Calculated properties

monoclinic CuFeAsO6 in C2/c by r2SCAN+U -> mean electron effective mass 2.40 m_e
NaErP4O12 in P21/c by r2SCAN meta-GGA -> mean electron effective mass 0.54 m_e